| compound | symmetry | system | theory | result |
|---|---|---|---|---|
| Pb₃SnRu₂O₉ | P4/mmm | +0.5% (110) biaxial strain | SevenNet-0 (machine-learned potential) | V/N 13.3 A^3/atom |
| In2Ga2SSe3 | P3m1 | +2% biaxial strain in the (0001) plane | SCAN | electron effective mass m* 0.13 m₀ |